DFT results

r2SCAN predicts that an O atom (bonded to 1 In and 2 Ga; 3.11 Å from the defect) (the higher in shift of 2 such) at an O vacancy (charge 0; the missing O was bonded to 2 In and 1 Ga; nearest metals In at 2.4 Å, In at 2.5 Å, Ga at 3.1 Å, Ga at 3.4 Å and In at 3.5 Å) in low-density amorphous InGaZnO$_4$ (5.24 g/cm³) (remark: not checked against measurements; a learned potential made the glass; with the core hole its sign may differ) has an initial-state O 1s core-level binding energy shift relative to the O average in the defect-free film of -0.02 eV and an O 1s binding energy shift without final-state effects, relative to the same atom in the absence of the defect of -0.12 eV.